According to DFT-r2SCAN, NiSnAs in P2$_{1}$/c, no. 14 has a DOS at E$_{F}$ of 0.19 per eV per atom.
According to r2SCAN+rVV10, the strontium gold telluride Sr₂AuTe in Cmcm, orthorhombic has a DOS at E$_{F}$ of 0.43 per eV per atom.
At the DFT-r2SCAN level, NbFe4Co in F-43m shows a DOS at E$_{F}$ of 1.05 per eV per atom.
At the DFT-r2SCAN level, BaTa$_{5}$O$_{8}$ in P4/m, no. 83 shows a DOS at E$_{F}$ of 0.13 per eV per atom.
At the DFT-r2SCAN level, SrAg$_{6}$Au$_{6}$ in Immm, no. 71 shows a DOS at E$_{F}$ of 0.27 per eV per atom.
According to DFT-r2SCAN, BaY$_{2}$Ga$_{6}$ in P6/mmm, no. 191 has a DOS at E$_{F}$ of 0.47 per eV per atom.
At the r2SCAN+rVV10 level, La$_{2}$Sb$_{5}$ in P2$_{1}$/m, no. 11 shows a DOS at E$_{F}$ of 0.030 per eV per atom.
At the DFT-r2SCAN level, CaHfTiPt$_{2}$ in I$\bar{4}$m2, no. 119 shows a DOS at E$_{F}$ of 0.46 per eV per atom.
According to DFT-r2SCAN, SrTaTeO$_{6}$ in P$\bar{3}$1c, no. 163 has a DOS at E$_{F}$ of 0.40 per eV per atom.
According to DFT-r2SCAN, Mg$_{2}$Pd$_{2}$In in Fdd2, no. 43 has a DOS at E$_{F}$ of 0.35 per eV per atom.
According to DFT-r2SCAN, CaNi3Ge2 in P6/mmm has a DOS at E$_{F}$ of 0.71 per eV per atom.
According to DFT-r2SCAN, Ti$_{2}$ZnGa$_{3}$ in Cmmm, no. 65 has a DOS at E$_{F}$ of 0.42 per eV per atom.
According to r2SCAN+rVV10, Y$_{3}$Sb$_{2}$As in P$\bar{3}$m1, no. 164 has a DOS at E$_{F}$ of 0.11 per eV per atom.
According to DFT-r2SCAN, EuPt$_{4}$In in F$\bar{4}$3m, no. 216 has a DOS at E$_{F}$ of 0.58 per eV per atom.
At the r2SCAN+U level, Mn$_{5}$(PO$_{4}$)$_{2}$(P$_{2}$O$_{7}$)$_{2}$ in P2$_{1}$/c, no. 14 shows a DOS at E$_{F}$ of 0.11 per eV per atom.
At the DFT-r2SCAN level, Mg$_{2}$Pd$_{3}$Au$_{2}$ in C2/m, no. 12 shows a DOS at E$_{F}$ of 0.35 per eV per atom.